DFT results

We ran r2SCAN on trigonal ScCu₂AgGa₂ [P-3m1] and found that its reflectance at a wavelength of 450 nm is 49 %, its reflectance at a wavelength of 550 nm is 55 %, its reflectance at a wavelength of 633 nm is 62 % and its reflectance at a wavelength of 650 nm is 65 %.

When Ca5MgCu2 [Immm] is calculated with r2SCAN, the reflectance at a wavelength of 450 nm is 67 %, the reflectance at a wavelength of 550 nm is 73 %, the reflectance at a wavelength of 633 nm is 74 % and the reflectance at a wavelength of 650 nm is 75 %.

When tetragonal TiMoIr₆ [P4/mmm] is calculated with r2SCAN, the reflectance at a wavelength of 450 nm is 67 %, the reflectance at a wavelength of 550 nm is 66 %, the reflectance at a wavelength of 633 nm is 65 % and the reflectance at a wavelength of 650 nm is 65 %.

We ran r2SCAN on cubic TaFe₂Ru [F-43m] and found that its reflectance at a wavelength of 450 nm is 59 %, its reflectance at a wavelength of 550 nm is 53 %, its reflectance at a wavelength of 633 nm is 57 % and its reflectance at a wavelength of 650 nm is 57 %.